formula  space group  case  method  remark  result
surface-hydroxylated alpha-Al₂O₃(0001) with bridged OH groups at an areal density of 15.3 nm⁻²  -  ordered monolayer of the silanetriol C12H28O3Si (O-H* + R-Si(OH)3 → O-Si(OH)2R* + H2O, R = dodecyl), packing density 5.11 molecules/nm², 1 per supercell  rev-vdW-DF2  this kind of calculation missed its lab check; such tilts were far too large; the silanes aren't cross-linked  chain tilt angle from the surface normal 3 °
4H-SiC  P6₃mc, No. 186  vanadium on the C site, 4H, C k site, +3 charge state, off-center V, resembling a vacancy–interstitial pair  r2SCAN meta-GGA  -  smallest eigenvalue of the on-site force-constant matrix of V 25.2 eV/Å²; on-site IFC of V (intermediate axis) 31.2 eV/Å²; on-site force constant of V along the stiffest direction 31.4 eV/Å²
orthorhombic Sn₂Y  Cmcm, No. 63  r²SCAN geometry, c < a < b setting  DFT (PBEsol)  -  ballistic conductance per unit area across the (001) plane 0.557 ×10¹⁵ S/m²; ballistic conductance per unit area across the (100) plane 0.461 ×10¹⁵ S/m²; ballistic conductance per unit area across the (010) plane 0.381 ×10¹⁵ S/m²; ballistic conductance per unit area across the (110) plane 0.456 ×10¹⁵ S/m²; ballistic conductance per unit area across the (101) plane 0.496 ×10¹⁵ S/m²; ballistic conductance per unit area across the (011) plane 0.556 ×10¹⁵ S/m²
fragmentation of adsorbed SiH₃SiH₂SiH₂ into SiH₃SiH₂ and SiH₂ adspecies on Si-terminated TiSi₂(111), Strukturbericht C54  -  -  harmonic transition-state theory on r2SCAN+rVV10//rev-vdW-DF2  the same calculation in rev-vdW-DF2 missed its lab check on barriers  200 °C forward rate constant, log10(k/s⁻¹) 6.6; 300 °C forward rate constant, log10(k/s⁻¹) 7.8; 400 °C forward rate constant, log10(k/s⁻¹) 8.6; log10(k_rev/s⁻¹) at 300 °C, per site at unit coverages 6.4
Al-covered Ir(211) surface (atomic Al adlayer)  -  lateral cell area: 1.09 nm²  r2SCAN+rVV10//rev-vdW-DF2  not checked against measurements  average formation energy per adsorbate at a coverage of 16.4 nm⁻², relative to bulk Al -1.22 eV
glassy InGaZnO₄  -  O atom (neighbours Ga at 1.87 Å (which has 4 O), Ga at 2.02 Å (5 O), In at 2.27 Å (6 O), In at 2.45 Å (6 O)), pristine, quenched model 4, 1 eV broadening, energies calibrated against the measured ZnO peak  r2SCAN with half a core hole  such values missed their lab check; a learned potential made the glass  O K-edge absorption threshold (taken at a cross-section of 0.25 Mb) 532.29 eV; normalized first moment of the O K-edge XAS spectrum over 528–548 eV 538.87 eV; photon energy of the 1st of 2 absorption maxima at the oxygen K edge 534.8 eV; energy of the 2nd of 2 peaks in the O K-edge XANES 538.9 eV
a 6-atom Mo cluster on bare rutile TiO2(110)  -  unreacted with the surface  r2SCAN+rVV10  this method missed its lab check; the program warned about an electronic state; depends on the slab's thickness  energy of the heaped or upright form less the flat-lying form -1.30 eV
Mo self-diffusion along the Σ3 (110) twist grain boundary in bcc Mo  -  -  DFT (PBEsol)  the same calculation in r2SCAN missed its lab check  Mo vacancy formation energy 2.68 eV; molybdenum self-interstitial formation energy 6.62 eV
fully strained Si₀.₅Ge₀.₅(001)-(2×1) on the Si lattice, H-covered, in-plane strain −2.0%  -  reaction SiH4(g) + H* → SiH3* + H2(g) (exchange with a surface group; the molecule's Si atom gives one of its own H atoms to the leaving group, and takes the surface's) at a surface Si atom, lateral cell area of 2.36 nm²  r2SCAN+rVV10  one random arrangement of the alloy  ΔZPE‡ (transition state minus adsorbed state) -0.12 eV; ZPE correction to the apparent activation barrier, measured from the separated reactants -0.09 eV; ZPE contribution to the adsorption energy of the precursor state before reaction 0.04 eV; ΔZPE of reaction (separated reactants → separated products) -0.10 eV
gas-phase dissociation MoCl3(OMe) → MoCl2(OMe) + Cl  -  -  B2GP-PLYP-D3(BJ)//ωB97X-D3(BJ)  not checked against measurements  dissociation energy at 0 K 3.46 eV
MoCl₅ on an a-SiO₂ slab with surface densities of 2.1 trimethylsiloxy and 2.1 OH per nm²  -  associative (non-dissociative) adsorption at 0.69 nm⁻²  ωB97M-V//r2SCAN+rVV10  not checked against measurements; distant slab atoms move, so it may depend on the cell's size; one small patch, and a learned potential made the glass; the surface is metastable, as it has a lower form  Ead (negative values indicate attraction to the surface) -0.98 eV
Ni3Sn2  Pnma  r2SCAN structure, axes b < a < c  PBEsol + Boltzmann transport with a constant mean free path  the same calculation in r2SCAN missed its lab check  low-field ordinary Hall constant at 295 K for a field applied along the a direction (positive if hole-like) 1.05 ×10⁻¹⁰ m³/C; initial slope dρ_H/dB of the ordinary Hall resistivity for B ∥ b at 295 K (negative if electron-like) 2.81 ×10⁻¹⁰ m³/C; ordinary weak-field Hall coefficient at 295 K with the field along the c axis (negative for electron-like carriers) 0.116 ×10⁻¹⁰ m³/C; directional mean of the ordinary Hall coefficient for ωcτ ≪ 1 at 295 K (RH < 0 for electrons) 1.32 ×10⁻¹⁰ m³/C